With scalar-relativistic PBE0, we obtain for the Ag + W system (two neutral atoms in free space) (most stable electronic state found within the spin-unrestricted approach) (remark: unlike r2SCAN's) a N$_α$ − N$_β$ at R = 0.4 Å of 3.
With scalar-relativistic PBE0, we obtain for the He + Ru system (two neutral atoms in free space) (most stable electronic state found within the spin-unrestricted approach) (remark: unlike r2SCAN's) a N$_α$ − N$_β$ at R = 0.125 Å of 0.00 and a N$_α$ − N$_β$ at R = 0.15 Å of 0.00.
With scalar-relativistic MP2, we obtain for the Ca + Sb system (two neutral atoms in free space) (most stable electronic state found within the spin-unrestricted approach) (remark: unlike r2SCAN's) a N$_α$ − N$_β$ at R = 0.25 Å of 3.
With scalar-relativistic r²SCAN, we obtain for the Cl + I system (two neutral atoms in free space) (most stable electronic state found within the spin-unrestricted approach) a N$_α$ − N$_β$ at R = 0.25 Å of 2, a N$_α$ − N$_β$ at R = 0.35 Å of 2, a N$_α$ − N$_β$ at R = 0.4 Å of 2, a N$_α$ − N$_β$ at R = 0.45 Å of 2, a N$_α$ − N$_β$ at R = 0.5 Å of 2 and a N$_α$ − N$_β$ at R = 0.6 Å of 4.
With scalar-relativistic MP2, we obtain for the Ti + La system (two neutral atoms in free space) (most stable electronic state found within the spin-unrestricted approach) (remark: unlike r2SCAN's) a N$_α$ − N$_β$ at R = 1.5 Å of 1.
Calculations on an isolated pair of neutral Cl and Pt atoms (lowest electronic state found, spin-unrestricted) with scalar-relativistic r²SCAN yield a N$_α$ − N$_β$ at R = 1.3 Å of 1, a N$_α$ − N$_β$ at R = 1.4 Å of 1, a N$_α$ − N$_β$ at R = 1.5 Å of 1, a N$_α$ − N$_β$ at R = 1.6 Å of 1, a N$_α$ − N$_β$ at R = 1.8 Å of 1 and a N$_α$ − N$_β$ at R = 2 Å of 1.
Calculations on the Cu + Sb system (two neutral atoms in free space) (most stable electronic state found within the spin-unrestricted approach) with scalar-relativistic r²SCAN yield a N$_α$ − N$_β$ at R = 0.8 Å of 0.00, a N$_α$ − N$_β$ at R = 0.9 Å of 0.00, a N$_α$ − N$_β$ at R = 1 Å of 0.00, a N$_α$ − N$_β$ at R = 1.1 Å of 2, a N$_α$ − N$_β$ at R = 1.2 Å of 2 and a N$_α$ − N$_β$ at R = 1.3 Å of 2.
Calculations on the Zn + Ag system (two neutral atoms in free space) (most stable electronic state found within the spin-unrestricted approach) with scalar-relativistic PBE0 (remark: unlike r2SCAN's) yield a N$_α$ − N$_β$ at R = 0.5 Å of 1.
With scalar-relativistic CCSD(T), we obtain for the Cr + La system (two neutral atoms in free space) (most stable electronic state found within the spin-unrestricted approach) (remark: unlike r2SCAN's) a N$_α$ − N$_β$ at R = 0.4 Å of 3.
With scalar-relativistic r²SCAN, we obtain for an isolated pair of neutral Sr and Ag atoms (lowest electronic state found, spin-unrestricted) a N$_α$ − N$_β$ at R = 2.4 Å of 1 and a N$_α$ − N$_β$ at R = 2.6 Å of 1.
Calculations on the Al + Si system (two neutral atoms in free space) (most stable electronic state found within the spin-unrestricted approach) with scalar-relativistic r²SCAN (remark: spin-contaminated, so the true ground state's may differ) yield a N$_α$ − N$_β$ at R = 0.35 Å of 1 and a N$_α$ − N$_β$ at R = 0.4 Å of 1.
With scalar-relativistic Hartree-Fock, we obtain for the Si + Cs system (two neutral atoms in free space) (most stable electronic state found within the spin-unrestricted approach) (remark: unlike r2SCAN's) a N$_α$ − N$_β$ at R = 0.4 Å of 3, a N$_α$ − N$_β$ at R = 0.45 Å of 3, a N$_α$ − N$_β$ at R = 0.8 Å of 5 and a N$_α$ − N$_β$ at R = 0.9 Å of 5.
Calculations on the Y + Hf system (two neutral atoms in free space) (most stable electronic state found within the spin-unrestricted approach) with scalar-relativistic PBE0 (remark: unlike r2SCAN's) yield a N$_α$ − N$_β$ at R = 1.6 Å of 1.
Calculations on the Zn + Sb system (two neutral atoms in free space) (most stable electronic state found within the spin-unrestricted approach) with scalar-relativistic ωB97M-V (remark: unlike r2SCAN's) yield a N$_α$ − N$_β$ at R = 0.35 Å of 3.
With scalar-relativistic CCSD(T), we obtain for the Mg + Rb system (two neutral atoms in free space) (most stable electronic state found within the spin-unrestricted approach) (remark: unlike r2SCAN's) a N$_α$ − N$_β$ at R = 0.7 Å of 1.
Calculations on the Kr + Xe system (two neutral atoms in free space) (most stable electronic state found within the spin-unrestricted approach) with scalar-relativistic CCSD(T) (remark: unlike r2SCAN's) yield a N$_α$ − N$_β$ at R = 1.3 Å of 0.00.